a free-standing (111) film of 10 cation layers cut from monoclinic (P21/c) Hf0.5Zr0.5O2, Hf and Zr in alternate planes, bare by one-shot HSE06 on r²SCAN+rVV10 orbitals and geometries (remark: this method missed its lab check; the k-mesh can miss a band edge) -> ionisation energy from the bulk band edge (face with the higher vacuum level) 8.07 eV, ionization energy (IE) from the bulk VBM to the lower of the two faces' vacuum levels 8.02 eV
a free-standing (001) film of 6 cation layers cut from polar orthorhombic (Pca21) ZrO2, polar axis c, at -1.5% biaxial strain, bare, faces named by its polarization as cut by one-shot HSE06 on r²SCAN+rVV10 orbitals and geometries (remark: not checked against measurements; the film left that phase as it relaxed, and what it became depends on the search; the k-mesh can miss a band edge) -> ionisation energy of the positively polarised face 8.36 eV, ionization potential of the negatively polarized surface 8.36 eV, EA (positive polar face) 3.23 eV, E_vac − E_CBM at the negative polar face 3.23 eV, calculated band gap (counting any surface states) 5.13 eV
isolated slab with 5 metal-atom layers built from bulk ferroelectric Pca21 HfO2 in the (001) orientation, c as the polar axis, unpassivated, surface polarity assigned as cleaved by r²SCAN+rVV10 (remark: not checked against measurements; the film left that phase as it relaxed, and what it became depends on the search; the k-mesh can miss a band edge) -> ionisation energy of the positively polarised face 7.45 eV, ionization potential of the negatively polarized surface 7.48 eV, EA (positive polar face) 3.27 eV, E_vac − E_CBM at the negative polar face 3.30 eV, calculated band gap (counting any surface states) 4.18 eV
6-cation-layer rutile (P42/mnm) TiO2(100) slab in vacuum, cell: 2×2, cell area: 54 Å², NH3 uptake: 3 per face per cell by one-shot HSE06 on r²SCAN+rVV10 orbitals and geometries (remark: not checked against measurements; sensitive to the arrangement of H; the k-mesh can miss a band edge) -> ionisation energy I (mean of top and bottom faces) 5.71 eV
a free-standing (10-10) film of 3 cation layers cut from wurtzite (P63mc) AlN, bare by one-shot HSE06 on r²SCAN+rVV10 orbitals and geometries (remark: this method missed its lab check; it may have no barrier to the lower form; only metastable; the k-mesh can miss a band edge) -> ionisation potential from the bulk valence band maximum averaged over the two faces 6.88 eV